[r²SCAN] ZrFeAs₂ [P4/nmm, no. 129]: nearest neighbours (Fe–As) = 2.53 Å, nearest neighbours (As–As) = 2.65 Å, nearest neighbours (Zr–As) = 2.82 Å
[r²SCAN] TiPt5Zn2 [I4/mmm]: absorption of a small sphere in water (400 to 700 nm) = 8.8 μm²/μm³, absorption of a small sphere in water (700 to 1350 nm) = 2.7 μm²/μm³
[r²SCAN+rVV10] Cs4CuAuP2 [C2/m]: calculated least direct gap with spin-orbit coupling = 1.04 eV
[r²SCAN shifted to the HSE06 gap] K₃Eu(BO₃)₂ [Pnnm, no. 58]: onset of direct absorption at 1 per μm = 2.89 eV, calculated onset above band gap = 0.06 eV, onset of direct absorption at 10 per μm = 3.07 eV, direct absorption at 589 nm = 0.00 per μm, efficiency of an ideal solar cell 0.5 μm thick by direct absorption = 5.8 %
[r²SCAN+rVV10 shifted to the HSE06 gap] Cs₃PrHo₂S₆ [C2/m, no. 12]: refractive index at long wavelengths = 2.18, electronic permittivity = 4.74, refractive index at 589 nm = 2.28, birefringence at long wavelengths = 0.064, birefringence at 589 nm = 0.081, Abbe number = 15
[r²SCAN shifted to the HSE06 gap] RbK₂NpF₆ [P2₁/c, no. 14]: refractive index at 589 nm (nearly perpendicular to the ab plane) = 1.45, refractive index at 589 nm (along b) = 1.45, refractive index at 589 nm (at 8° from a) = 1.48
[r²SCAN+U] rutile nickelous fluoride [P4₂/mnm, no. 136]: largest spin moment within a sphere = 1.75 μB, mean spin splitting in the top 1 eV of filled states = 0.050 eV, mean spin splitting in the bottom 1 eV of empty states = 0.040 eV, best other order less best altermagnet = 4.4 meV per magnetic atom [measured: ordered moment 2 μB (rutile, for Ni)]
[r²SCAN] LaRh3P [I4mm]: absorption of a small sphere in water (400 to 700 nm) = 13 μm²/μm³, absorption of a small sphere in water (700 to 1350 nm) = 3.9 μm²/μm³
[r²SCAN] Cu₃Se₄ [C2/m, no. 12]: nearest neighbours (Se–Se) = 2.39 Å, nearest neighbours (Cu–Se) = 2.44 Å
[r²SCAN+U+rVV10] Mn₂AtCl₃ [P3̄m1, no. 164]: volume = 27.2 Å³ per atom
[r²SCAN] Y2RuPdGa4 [Amm2]: reflectance (450 nm) = 46 %, reflectance (550 nm) = 49 %, reflectance (633 nm) = 51 %, reflectance (650 nm) = 51 %
[r²SCAN] Nb14WPd [Cmmm]: mean Bader basin volume (Nb) = 17.2 Å³, mean Bader basin volume (W) = 20.8 Å³, mean Bader basin volume (Pd) = 20.1 Å³
[r²SCAN+U] Sr₂FeSbO₆ [I4/m, no. 87]: distance to the next valence band of its spin = 0.16 eV
[r²SCAN+rVV10] CaCeAg₂Br₈ [P2/m, no. 10]: nearest neighbours (Ag–Br) = 2.74 Å, nearest neighbours (Ce–Br) = 2.79 Å, nearest neighbours (Ca–Br) = 2.81 Å
[HSE] ZnSc₂VO₆ [P1, no. 1]: sizes of the largest moments within atomic spheres (V) = 0.75 μB
[r²SCAN+U+rVV10] PaTiBr6 [C2/m]: volume = 31.9 Å³ per atom